Calculated properties

| formula | system | theory | magnetic moment per atom [μB/atom] |
|---|---|---|---|
| Cr3Pd2 | (110) film, about 8 Å thick, with tantalum in place of the outermost chromium | vdW-DF-C09 | 0.08 |